First-principles data

Formula & Space group & Theory & Real part of the dielectric constant at a wavelength of 633 nm & Imaginary permittivity ε″ at 633 nm \\
\hline
Ti3Rh4Zn & P4/mmm & DFT-r2SCAN & 11 & 18 \\
Ca2Ni3RhGa4 intermetallic & P-4m2, No. 115 & DFT-r2SCAN & -11 & 16 \\
strontium palladium copper arsenide Sr2Pd3CuAs4 & P-4m2, No. 115 & DFT-r2SCAN & -6.1 & 7.4 \\
Hf2BiAs & R3m & DFT-r2SCAN & 7.3 & 21 \\
CaAuCdIn intermetallic & Cmc21, No. 36 & DFT-r2SCAN & -0.66 & 19 \\
Ta2WZn intermetallic & P4/mmm, No. 123 & DFT-r2SCAN & 3.3 & 32 \\
Ni5Ga2Al & I4/mmm & DFT-r2SCAN & -8.1 & 16 \\
ZrNb3V8 & P3m1 & DFT-r2SCAN & -0.70 & 38 \\
Y6Ge2AsTe3 & C2/m & r²SCAN+rVV10 & 7.5 & 9.9 \\
Y2AgHg intermetallic & Fm-3m, No. 225 & DFT-r2SCAN & 0.08 & 11 \\
ZnGa3Al2 intermetallic & P-1, No. 2 & DFT-r2SCAN & -38 & 34 \\
calcium rhodium indium germanide Ca3RhIn3Ge2 & P-62m, No. 189 & DFT-r2SCAN & 6.5 & 20 \\